Simulation summary

According to revM06, Cs5CuSb2 (R-3m) has a calculated bandgap energy of 2.5 eV.
According to HISS, a (001)-oriented film of Nb2Ru (about 10 Å thick) has a work function of 4.2 eV.
At the GGA-PBEsol level, the (110) facet of Heusler MnRu2Ga (Fm-3m) (8.4 Å film) (remark: not the ground state) shows a density of electronic states g(E) within roughly 0.2 eV on either side of the Fermi level of 0.789 states/eV per atom, a degree of spin polarisation around EF of 26.54 % and a largest local magnetic moment (spin contribution) of 2.898 Bohr magnetons.
According to HSE, the (100) facet of MgAc2O4 (I4/mmm) (9.8 Å film) has an E_vac − E_VBM of 4.5 eV.
At the vdW-DF-cx level, a neutral Mg vacancy (next to 2 Ba, 9 Mg and 1 Zn) in BaMg11Zn (P-1) (26-atom cell, from the pure elements) (remark: doubtful: it includes the strain energy of another functional's geometry) shows a formation enthalpy of 1.1 eV.
At the r²SCAN level, the (110) facet of TiVCrMn (F-43m) (8.2 Å film) shows a work function of 4.7 eV.
According to r²SCAN, the (11-20) surface of Pd2NiGe4 (R-3m) (7.7 Å film) has a surface energy σ of 1.0 J m-2.
At the r²SCAN+rVV10 level, ScVPd14 (P4/mmm) shows a density of electronic states g(E) within roughly 0.4 eV on either side of the Fermi level of 1.073 states/eV per atom, a degree of spin polarisation around EF of 16.66 % and a largest local magnetic moment (spin contribution) of 1.680 Bohr magnetons.
At the r²SCAN+D3(BJ) level, LaHCl2 (R3m) shows an E_form of -2.2 eV per atom.
At the rigid-ion Morse (force field) level, Ca2Zr3O8 (C2/m) shows a Hill shear modulus of 43.27 GPa, a VRH Young's modulus of 115.5 GPa, a VRH Poisson's ratio of 0.334, a longitudinal sound speed in the polycrystalline material of 6.433 km/s, an aggregate shear-wave velocity VS of 3.209 km/s and a Debye temperature (elastic) of 438.1 K.
According to r²SCAN, the (110) facet of NbMnIrAl (F-43m) (8.6 Å film) has a density of electronic states g(E) within roughly 0.2 eV on either side of the Fermi level of 0.437 states/eV per atom, a degree of spin polarisation around EF of 16.61 % and a largest local magnetic moment (spin contribution) of 3.995 Bohr magnetons.
According to HSE, a neutral Sb vacancy in Ni5Ga2Sb (I4/mmm) (32-atom cell) has a density of electronic states g(E) within roughly 0.4 eV on either side of the Fermi level of 0.371 states/eV per atom.
According to MACE-MPA-0 (machine-learned potential), CaY5Ru4 (P4/mmm) has a compression modulus of 67 GPa.
According to r²SCAN, a tin-on-aluminum substitution (SnAl) (site 1 of 5) in InAl5P4Sb2 (P3m1) (1 in 15) has a density of electronic states g(E) within roughly 0.4 eV on either side of the Fermi level of 0.099 states/eV per atom.
At the TM level, FeNi2W (P4/mmm) (remark: doubtful: it includes the strain energy of another functional's geometry) shows a mixing energy relative to Fe3W and Ni3W in the Pm-3m structure of -99.45 meV/atom.
At the HISS level, YRh4Si2 (P42/mnm) shows a density of electronic states g(E) within roughly 0.4 eV on either side of the Fermi level of 0.386 states/eV per atom.